Calculated properties

formula & space group & system & method & result \\
\hline
PtZrHf$_2$ & P4/mmm & - & DFT-r2SCAN & DOS within ~0.2 eV of E$_F$ 0.814 states/eV per atom; average band velocity magnitude at E$_F$ 3.593 10⁵ m/s; orientationally averaged unscreened plasma frequency 4.188 eV; Drude ħω_p (ab-plane component) 4.441 eV; ħω_p,c 3.628 eV; directionally averaged resistivity–mean free path product 12.20 10⁻¹⁶ Ω m² \\
Y3InO & Pm-3m & - & DFT (LDA) & DOS within ~0.2 eV of E$_F$ 0.497 states/eV per atom \\
RuMo$_2$ & P$\bar{3}$m1 & - & r2SCAN-L & DOS within ~0.2 eV of E$_F$ 1.286 states/eV per atom \\
MnTi$_3$Nb$_2$ & R$\bar{3}$m & - & SCAN+rVV10 & DOS within ~0.2 eV of E$_F$ 0.762 states/eV per atom \\
SnAu$_4$Pd & C2/m & - & DFT-HSE06 & DOS within ~0.2 eV of E$_F$ 0.258 states/eV per atom \\
NiYB$_2$ & Amm2 & - & LAK & DOS within ~0.2 eV of E$_F$ 0.553 states/eV per atom; average band velocity magnitude at E$_F$ 2.868 10⁵ m/s \\
Sc4AsSe3 & Cmmm & +3% biaxial strain in the (001) plane, other dimensions held & DFT (LDA) & DOS within ~0.2 eV of E$_F$ 0.538 states/eV per atom \\
SnAgPt$_2$ & Fm$\bar{3}$m & - & DFT (LDA) & DOS within ~0.2 eV of E$_F$ 0.397 states/eV per atom; average band velocity magnitude at E$_F$ 9.285 10⁵ m/s \\
MoZn3 & P4/mmm & on the lattice of TaZn3 & DFT-PBEsol & DOS within ~0.2 eV of E$_F$ 0.787 states/eV per atom; average band velocity magnitude at E$_F$ 3.538 10⁵ m/s; Drude ħω_p (ab-plane component) 5.130 eV; directionally averaged resistivity–mean free path product 9.194 10⁻¹⁶ Ω m²; ρλ perpendicular to the c-axis 9.194 10⁻¹⁶ Ω m²; c-axis resistivity–mean free path product 9.195 10⁻¹⁶ Ω m² \\
ordered W$_{0.4}$Mo$_{0.6}$N & P$\bar{6}$m2 & - & optB88-vdW & DOS within ~0.2 eV of E$_F$ 0.573 states/eV per atom \\
WMn2Pt & P4/mmm & -0.8% uniaxial strain along [110] & DFT (LDA) & DOS within ~0.2 eV of E$_F$ 0.951 states/eV per atom; average band velocity magnitude at E$_F$ 3.384 10⁵ m/s; spin polarisation in the vicinity of the Fermi level -9.04 %; maximum local spin moment 0.770 μ_B; strain energy 1.169 meV per atom; uniaxial stress σ (positive in tension) -3.558 GPa \\
ZnCu$_2$Sc$_3$ & P4/mmm & +1% strain along the [110] axis, no transverse cell relaxation & rMS-RPBEl & DOS within ~0.2 eV of E$_F$ 0.665 states/eV per atom; strain energy 0.234 meV per atom; uniaxial stress σ (positive in tension) 1.416 GPa \\